Calculated properties

rhombohedral Bi(0001) on cubic CeO<sub>2</sub>(111)
functional: r2SCAN+rVV10 with HSE06 band edges
remark: this method failed a lab check: a barrier's change between two metals on one substrate
E<sub>c</sub> − E<sub>F</sub> at the interface: 0.77 eV
E<sub>F</sub> − E<sub>v</sub> at the interface: 2.71 eV